| crystal | symmetry | functional | result |
|---|---|---|---|
| TlGeSbCl6 | P312 | PBEsol | elastic stiffness coefficient c13 13.10 GPa; elastic stiffness coefficient c33 15.33 GPa; elastic stiffness coefficient c44 7.39 GPa; Hill-averaged Poisson ratio 0.363; longitudinal sound velocity vl (polycrystalline) 2.545 km s⁻¹; isotropic aggregate VS 1.181 km s⁻¹ |
| rhombohedral BeZn3S2Se2 | R3m, No. 160 | PBEsol | elastic stiffness coefficient c13 42.98 GPa; elastic stiffness coefficient c33 146.0 GPa; elastic stiffness coefficient c44 30.89 GPa; Hill-averaged Poisson ratio 0.294; longitudinal sound velocity vl (polycrystalline) 5.170 km s⁻¹; isotropic aggregate VS 2.790 km s⁻¹ |
| tetragonal Ti2WNi | P4/mmm, No. 123 | PBEsol | elastic stiffness coefficient c13 126.9 GPa; elastic stiffness coefficient c33 280.9 GPa; elastic stiffness coefficient c44 65.02 GPa; Hill-averaged Poisson ratio 0.350; longitudinal sound velocity vl (polycrystalline) 5.230 km s⁻¹; isotropic aggregate VS 2.512 km s⁻¹ |
| Zn2SeTe | I-42d | PBEsol | elastic stiffness coefficient c13 46.02 GPa; elastic stiffness coefficient c33 79.15 GPa; elastic stiffness coefficient c44 35.91 GPa; Hill-averaged Poisson ratio 0.300; longitudinal sound velocity vl (polycrystalline) 4.055 km s⁻¹; isotropic aggregate VS 2.167 km s⁻¹ |
| rhombohedral Au2SnSb | R3m, No. 160 | PBEsol | elastic stiffness coefficient c13 82.18 GPa; elastic stiffness coefficient c33 112.1 GPa; elastic stiffness coefficient c44 24.05 GPa; polarization-averaged intraband plasma energy 7.247 eV; Drude plasma frequency for light polarized in the basal plane 6.934 eV; unscreened plasma frequency along c 7.837 eV |
| tetragonal Be2CuGaTe4 | I-42m, No. 121 | PBEsol | elastic stiffness coefficient c13 43.68 GPa; elastic stiffness coefficient c33 88.53 GPa; elastic stiffness coefficient c44 41.82 GPa; Hill-averaged Poisson ratio 0.266; longitudinal sound velocity vl (polycrystalline) 4.247 km s⁻¹; isotropic aggregate VS 2.397 km s⁻¹ |
| tetragonal GeSi4C5 | I-4, No. 82 | PBEsol | elastic stiffness coefficient c13 132.4 GPa; elastic stiffness coefficient c33 377.2 GPa; elastic stiffness coefficient c44 232.2 GPa; Hill-averaged Poisson ratio 0.172; Vickers hardness (empirical model) 27.09 GPa; longitudinal sound velocity vl (polycrystalline) 10.89 km s⁻¹ |
| tetragonal ZrAg2In | P4mm, No. 99 | PBEsol | elastic stiffness coefficient c13 105.3 GPa; elastic stiffness coefficient c33 116.2 GPa; elastic stiffness coefficient c44 63.93 GPa; polarization-averaged intraband plasma energy 4.859 eV; Drude plasma frequency for light polarized in the basal plane 4.824 eV; unscreened plasma frequency along c 4.928 eV |
| SrPtSi2 | R-3m | PBEsol | elastic stiffness coefficient c13 45.40 GPa; elastic stiffness coefficient c33 96.39 GPa; elastic stiffness coefficient c44 44.72 GPa; polarization-averaged intraband plasma energy 4.562 eV; Drude plasma frequency for light polarized in the basal plane 5.060 eV; unscreened plasma frequency along c 3.352 eV |
| trigonal InBiCl6 | P312, No. 149 | vdW-DF-cx | elastic stiffness coefficient c13 2.49 GPa; elastic stiffness coefficient c33 13.47 GPa; elastic stiffness coefficient c44 3.11 GPa; Hill-averaged Poisson ratio 0.303 |
| trigonal Be2SrAs2 | P-3m1, No. 164 | PBEsol | elastic stiffness coefficient c13 34.44 GPa; elastic stiffness coefficient c33 150.2 GPa; elastic stiffness coefficient c44 29.04 GPa; Hill-averaged Poisson ratio 0.255; longitudinal sound velocity vl (polycrystalline) 5.263 km s⁻¹; isotropic aggregate VS 3.019 km s⁻¹ |
| rhombohedral Y2ScGaN4 | R3m, No. 160 | PBEsol | elastic stiffness coefficient c13 97.88 GPa; elastic stiffness coefficient c33 360.6 GPa; elastic stiffness coefficient c44 84.97 GPa; Hill-averaged Poisson ratio 0.312; longitudinal sound velocity vl (polycrystalline) 7.049 km s⁻¹; isotropic aggregate VS 3.685 km s⁻¹ |
| MoPt2Au | P4/mmm | PBEsol | elastic stiffness coefficient c13 196.9 GPa; elastic stiffness coefficient c33 330.1 GPa; elastic stiffness coefficient c44 80.44 GPa; Hill-averaged Poisson ratio 0.343; longitudinal sound velocity vl (polycrystalline) 4.444 km s⁻¹; isotropic aggregate VS 2.172 km s⁻¹ |
| trigonal ScGaAl2N4 | P3m1, No. 156 | LDA | elastic stiffness coefficient c13 121.2 GPa; elastic stiffness coefficient c33 314.6 GPa; elastic stiffness coefficient c44 60.93 GPa; Hill-averaged Poisson ratio 0.312; longitudinal sound velocity vl (polycrystalline) 8.518 km s⁻¹; isotropic aggregate VS 4.454 km s⁻¹ |
| tetragonal CsLiSe | P4/nmm, No. 129 | PBEsol | elastic stiffness coefficient c13 14.12 GPa; elastic stiffness coefficient c33 28.65 GPa; elastic stiffness coefficient c44 10.77 GPa; Hill-averaged Poisson ratio 0.241; longitudinal sound velocity vl (polycrystalline) 2.973 km s⁻¹; isotropic aggregate VS 1.736 km s⁻¹ |
| CsSrP | P4/nmm | PBEsol | elastic stiffness coefficient c13 14.22 GPa; elastic stiffness coefficient c33 36.70 GPa; elastic stiffness coefficient c44 4.26 GPa; Hill-averaged Poisson ratio 0.311; longitudinal sound velocity vl (polycrystalline) 2.950 km s⁻¹; isotropic aggregate VS 1.544 km s⁻¹ |